At the r2SCAN with half a core hole level, an O atom (neighbours Ga at 1.83 Å (which has 4 O), Zn at 1.97 Å (4 O), Zn at 2.03 Å (5 O)) in Ga-Zn-O in the amorphous phase (Ga:Zn at. ratio 1:1) (quenched sample #8, defects: none, rearranged to lower energy, broadening: 1 eV, energy calibration: measured ZnO peak) (remark: such values missed their lab check; a learned potential made the glass) shows an onset of the O K-edge absorption (where the cross-section reaches 0.25 Mb) of 531.69 eV, a centroid of the O K-edge absorption (over 528 to 548 eV) of 538.73 eV, a peak energy of the O K-edge absorption (1st of 4 peaks) of 534.1 eV, a peak energy of the O K-edge absorption (2nd of 4 peaks) of 535.8 eV, a peak energy of the O K-edge absorption (3rd of 4 peaks) of 538.2 eV and a peak energy of the O K-edge absorption (4th of 4 peaks) of 541.3 eV.
According to LAK with a full core hole on r2SCAN geometries, an O atom (neighbours In at 2.08 Å (which has 4 O), In at 2.09 Å (5 O), In at 2.13 Å (3 O); 2.43 Å from the defect) at an O vacancy (charge 0; the missing O was bonded to 2 In and 1 Ga; nearest metals In at 1.5 Å, Ga at 1.7 Å, Zn at 2.5 Å, In at 2.7 Å and Ga at 3.0 Å) in amorphous InGaZnO4 of low density (4.75 g/cm³) (1 eV broadening, energy scale calibrated to ZnO's measured peak) (remark: such values missed their lab check; a learned potential made the glass; includes a lasting rearrangement of the glass) has an onset of the O K-edge absorption (where the cross-section reaches 0.25 Mb) of 531.31 eV, a centroid of the O K-edge absorption (over 528 to 548 eV) of 538.08 eV, a peak energy of the O K-edge absorption (1st of 4 peaks) of 532.7 eV, a peak energy of the O K-edge absorption (2nd of 4 peaks) of 537.0 eV, a peak energy of the O K-edge absorption (3rd of 4 peaks) of 538.9 eV and a peak energy of the O K-edge absorption (4th of 4 peaks) of 545.1 eV.
According to LAK with a full core hole on r2SCAN geometries, an O atom (neighbours Ga at 1.84 Å (which has 5 O), Ga at 1.92 Å (5 O), In at 2.07 Å (5 O)) in In-Ga-O in the amorphous phase (In:Ga at. ratio 1:5) (defect-free, melt-quenched sample 1, broadened by 1 eV, energy scale aligned to the experimental peak of ZnO) (remark: such values missed their lab check; a learned potential made the glass) has an onset of the O K-edge absorption (where the cross-section reaches 0.25 Mb) of 531.91 eV, a centroid of the O K-edge absorption (over 528 to 548 eV) of 538.99 eV, a peak energy of the O K-edge absorption (1st of 3 peaks) of 534.6 eV, a peak energy of the O K-edge absorption (2nd of 3 peaks) of 539.3 eV and a peak energy of the O K-edge absorption (3rd of 3 peaks) of 542.1 eV.
According to r2SCAN with a full core hole, an O atom (neighbours Zn at 1.83 Å (which has 3 O), Zn at 1.96 Å (4 O), Zn at 2.02 Å (4 O), In at 2.40 Å (6 O); 2.82 Å from the defect) at an O vacancy (charge +2; the missing O was bonded to 1 Ga and 3 Zn; nearest metals Zn at 2.2 Å, Ga at 2.2 Å, Zn at 2.2 Å, Zn at 2.6 Å and Ga at 3.2 Å) in amorphous In-Ga-Zn-O (In:Ga:Zn = 2:1:3) (convolved with a 1 eV broadening function, energies calibrated on the observed peak of ZnO) (remark: such values missed their lab check; a learned potential made the glass; includes a lasting rearrangement of the glass) has an onset of the O K-edge absorption (where the cross-section reaches 0.25 Mb) of 531.70 eV, a centroid of the O K-edge absorption (over 528 to 548 eV) of 538.55 eV, a peak energy of the O K-edge absorption (1st of 5 peaks) of 533.1 eV, a peak energy of the O K-edge absorption (2nd of 5 peaks) of 535.6 eV, a peak energy of the O K-edge absorption (3rd of 5 peaks) of 541.2 eV and a peak energy of the O K-edge absorption (4th of 5 peaks) of 543.7 eV.